Bi2Sc4SeTe8 (space group Cm) by r2SCAN+D3(BJ) -> hole mass (harmonic mean over directions) 0.460 m_e
ordered Mg0.25Zn0.75O (space group P3m1), (0001) in-plane biaxial strain of +2.4% by DFT-LDA -> hole mass (harmonic mean over directions) 0.772 m_e
SbNb2VO10 (space group Pm) by DFT (PBE) -> hole mass (harmonic mean over directions) 3.042 m_e
TaNbV2O10 (space group Pm), +1% uniaxial strain along [010] by DFT (PBE) -> hole mass (harmonic mean over directions) 2.552 m_e, energy relative to the unstrained cell 0.741 meV/atom, uniaxial stress, positive in tension 1.935 GPa
K4HgP2 (space group R-3m) by SCAN (remark: doubtful) -> hole mass (harmonic mean over directions) 2.390 m_e
MgZnS2 (space group Cm) by r2SCAN meta-GGA -> hole mass (harmonic mean over directions) 0.617 m_e
SrMg2SnH8 (space group P-3m1) by DFT (PBE) -> hole mass (harmonic mean over directions) 0.683 m_e
GeMgO2 (space group Amm2) by PBE+D3(BJ) -> hole mass (harmonic mean over directions) 0.502 m_e
CsKF2 (space group R-3m), on the lattice of CsAgF2 by PW91 (remark: doubtful) -> hole mass (harmonic mean over directions) 2.925 m_e
Br6K2Se (space group Fm-3m), [111] axis strained uniaxially by -2% by PBE+D3 (remark: doubtful) -> hole mass (harmonic mean over directions) 1.035 m_e
HfN8Si5 (space group Pm), (001) in-plane biaxial strain of +1.2% by DFT (PBEsol) -> hole mass (harmonic mean over directions) 1.123 m_e, energy relative to the unstrained cell 3.487 meV/atom, mean in-plane stress, positive in tension 4.169 GPa
Li2O3Si (space group Cmc2_1), (100) in-plane biaxial strain of -1.6% by DFT (PBE) -> hole mass (harmonic mean over directions) 2.275 m_e